RPBE on rescaled r2SCAN geometries gives Cl_i migration in hafnium carbide (HfC) (Fm-3m) (host C pushed off its site and replaced by Cl in the relaxed initial state) (remark: not checked against measurements; a lower path may have been missed) a 3D migration energy barrier Em without zero-point correction of 4.94 eV and an energy barrier to diffusion in 3D with zero-point vibrational energy from r2SCAN of 4.93 eV.
DFT-r2SCAN predicts that an In atom (bonded to 6 O; 3.49 Å from the defect) at interstitial H (charge -1; as a hydroxyl; nearest metals Ga at 2.5 Å, In at 2.7 Å, In at 2.9 Å, In at 2.9 Å and In at 2.9 Å) in amorphous phase of In-Ga-Zn-O with 10:1:1 cation stoichiometry (remark: such values missed their lab check, which had only other elements; a learned potential made the glass; metals trap two of the electrons, and in HSE06 such forms are almost never as stable as charge +1) has a QCC C_Q for In-115 of 236 MHz and an electric field gradient asymmetry parameter of 0.48.
DFT-PBEsol predicts that diffusion of the pair of substitutional Mg and a vacancy on Si sites along the (114)[1-10] symmetric tilt grain boundary in C11b WSi2 (remark: not checked against measurements) has a [1-10] migration barrier of 2.54 eV, a [22-1] migration barrier of 4.43 eV and a minimum migration barrier over directions, relative to the bulk value of 1.71 eV.
HISS gives hydrogen in an interstitial position next to an oxygen vacancy defect in baddeleyite-type hafnium oxide (O site surrounded by 3 Hf atoms averaging 2.08 Å away, m_tot(q = +2) = 1 μB, m_tot(q = +1) = 0 μB, q = +2 not in its ground-state configuration) (remark: one charge is never the lowest (negative U); the pair isn't bound at some charges; the host itself traps this carrier about as well; this method missed its lab check) a (2+/1+) charge transition level above the VBM of 0.55 eV and a (2+/1+) charge transition level below the CBM of 6.03 eV.
CCSD(T)//ωB97X-D3(BJ) predicts that the gas-phase ion-pair formation e⁻ + GaH(NMe2)2 → Ga(NMe2)2⁺ + H⁻ + e⁻ (remark: not checked against measurements) has a thermochemical threshold at 0 K of 8.99 eV.
DFT-r2SCAN gives tungsten carbide (WC) (P-6m2) (WC prototype, tensile loading in the [2-1-10] direction at fixed hydrostatic pressure P = 4 GPa, other stresses relaxed, stress and strain referenced to equilibrium at P) a lateral strain ε_lat parallel to [0001] at 1% axial extension of -0.1 %, a lateral strain ε_lat parallel to [0001] at 2.5% axial extension of -0.3 %, a lateral strain ε_lat parallel to [0001] at 5% axial extension of -0.6 %, a lateral strain ε_lat parallel to [0001] at 7.5% axial extension of -0.9 %, a lateral strain ε_lat parallel to [0001] at 10% axial extension of -1.2 % and a lateral strain ε_lat parallel to [0001] at 12.5% axial extension of -1.5 %.
r2SCAN ΔSCF gives a Ga atom (neighbours O at 1.87, 1.91, 1.92 and 1.99 Å; H at 1.80 Å; nearest metal Zn at 2.84 Å; 1.8 Å from the defect) at interstitial H (charge -1; as H on metal; nearest metals Ga at 1.8 Å, In at 1.9 Å, Ga at 2.6 Å, In at 2.8 Å and Zn at 3.5 Å) in InGaZnO4 (amorphous, quench rate = 3 K/ps) (remark: not checked against measurements; a learned potential made the glass; usually not the lowest form at this charge; includes a lasting rearrangement of the glass; without the cell's charged background, about 0.2 eV higher per unit of positive charge) a ΔBE(Ga 2p) relative to the Ga mean in the defect-free film of -0.16 eV.
r2SCAN+rVV10 predicts that the reaction Zr* + 4 F* + HBr(g) → ZrF3Br(g) + HF(g) at the added Zr atom (originally bonded to 6 F) on (100) surface of β-ZrF4 with one ZrF4 unit added (lateral cell area of 1.54 nm²) (remark: this method missed its lab check on which materials etch) has a ΔE_overall per atom removed of 2.21 eV.
ωB97M-V/SMD//B3LYP-D4 gives the aqueous reaction H3PO4 + H8O13Si8 (SMILES O[Si]12O[SiH]3O[SiH]4O[SiH]5O[SiH](O3)O[SiH](O[SiH](O5)O[SiH](O4)O1)O2) → H2O + H9O16PSi8 (SMILES O=P(O)(O)O[Si]12O[SiH]3O[SiH]4O[SiH]5O[SiH](O3)O[SiH](O[SiH](O5)O[SiH](O4)O1)O2) (1 M undissociated species in pure water, implicit solvent only) (remark: checked against only a few measurements) a G(products) − G(reactants) at 25 °C of 15.8 kJ/mol and a reaction energy (electronic, no ZPE or thermal corrections) of -7.2 kJ/mol.
DFT-r2SCAN gives the 13 O atoms (those within 4 Å of the defect) at an O vacancy (charge 0; the missing O was bonded to 2 In and 2 Zn; nearest metals Zn at 1.7 Å, In at 1.9 Å, In at 2.3 Å, Zn at 2.3 Å and Zn at 2.9 Å) in amorphous indium zinc oxide with an atomic In:Zn ratio of 1:5 (remark: not checked against measurements; a learned potential made the glass; it may ionize in a larger cell) a mean O 1s ΔBE (initial state, same atoms, defective minus defect-free) of 0.13 eV.
rev-vdW-DF2 predicts that the reaction SiCl2SiCl3* → SiCl3* + SiCl2* on Si-terminated HfSi(210) (axes b < c < a) (remark: not checked against measurements) has a ΔE_rxn (species adsorbed separately) of -0.80 eV.
DFT-r2SCAN predicts that a Ga atom (bonded to 4 O at 1.81 to 1.87 Å) in amorphous indium gallium oxide with an atomic In:Ga ratio of 2:1 (quenched sample no. 6, free of defects) (remark: such values missed their lab check; a learned potential made the glass) has a ⁷¹Ga C_Q of 15.2 MHz and an electric field gradient asymmetry parameter of 0.48.
DFT-r2SCAN gives N on O's site in bixbyite In2O3 (Ia-3) (net spin 2 μB at charge +3 and 1 μB at charge +2) a mass-weighted atomic displacement between the relaxed +3 and +2 charge states of 3.52 amu^½ Å and a maximum displacement of any atom between the q = +3 and q = +2 geometries of 0.20 Å.
TASK predicts that V_O+F near the interface of the HfO2/SiO2/Si(001) stack (model 2) (interface 1 (SiO2 on the upper Si(001) face), 0.0 Å into the Si) (remark: one site in one model; one charge is only metastable; the same calculation in HSE06 missed its lab check) has an ε(0/-1) − E_VBM, Si of -0.03 eV.
ωB97M-V//ωB97X-D3(BJ) gives gaseous NiF(iPr-amd) (name: (N,N'-diisopropylacetamidinato)fluoronickel) a weight of Ni-centered 3d orbitals in the relaxed anion's excess-electron orbital of 92 % and a r_rms (added-electron orbital, anion at its optimized geometry) of 0.9 Å.
r2SCAN molecular dynamics gives one impact of a neutral 25 eV F atom on (100)-oriented Si slab with a 2×1 reconstruction and every dimer atom singly terminated by F (along the normal, straight-in line passing 1.31 Å from Si (z = −2.5 Å) and 0.63 Å from Si (z = −3.9 Å), z from the top, slab at 0 K) (remark: the slab is thin for this impact; one trajectory, not a mean) a max. F depth relative to the highest host atom (positive below, negative above) of 3.64 Å.